Simulation summary

When C24H34N2O2Si2 (space group P-1) is calculated with r2SCAN, the r2SCAN band gap before spin-orbit correction is 4.11 eV.